HfO2 (#29), C-on-O substitution, O site surrounded by 4 Hf atoms averaging 2.18 Å away, m_tot(q = +2) = 0 μB, m_tot(q = +1) = 1 μB, q = +1 not in its ground-state configuration by DFT-r2SCAN (remark: it has rearranged away from the named sites; such values missed their lab check) => relaxation energy (charge +2, from the geometry of charge +1) 1.11 eV, Huang Rhys factor (charge +2, from the geometry of charge +1) 37, effective phonon energy (charge +2, along the +2/+1 configuration coordinate) 24 meV, relaxation energy (charge +1, from the geometry of charge +2) 1.01 eV, Huang Rhys factor (charge +1, from the geometry of charge +2) 33, effective phonon energy (charge +1, along the +2/+1 configuration coordinate) 25 meV